Computed values

amorphous Si3N4 with 4.3 NH2 and 4.3 NH per nm², etch step (*N)3SiF + HF(g) + HF(g) → (*N)2SiF2 + *NH + HF(g) (HF breaking the Si-N back bond, with a second HF as the proton's relay), at the Si that starts bonded to F at 1.61, N at 1.74, N at 1.74 and N at 1.75 Å, whose 1.74 Å bond breaks, 1.16 nm² cell / rev-vdW-DF2//r²SCAN+rVV10 (remark: r2SCAN+rVV10 missed its lab check on barriers; a barrierless path may exist; a higher saddle may lie on the way; a lower path may exist; its edge-sharing tetrahedra may be unusually reactive; one patch of a glass that a learned potential made; one site of one small amorphous model; the surface is metastable, as it has a lower form) / transition state energy E<sub>TS</sub> referenced to the free reactants: 0.44 eV / reverse activation energy relative to the adsorbed products: 1.86 eV